Simulation summary

tetragonal Cu16 Fe7 Pd1 Se32 Sn8 (space group #121)
functional: r²SCAN
remark: the magnetic order is undecided
largest atomic moment: 3.29 μB
magnetisation: 0.08 T
lead of parallel spins over the best other order: -2 meV per magnetic atom

monoclinic Li1 O8 Ta3 (space group #14), vanadium atom occupying a tantalum lattice site
functional: the study of a defect (r²SCAN, against HSE06's band edges)
defect's formation energy in mid-gap, under the growth that favours it: 0.57 eV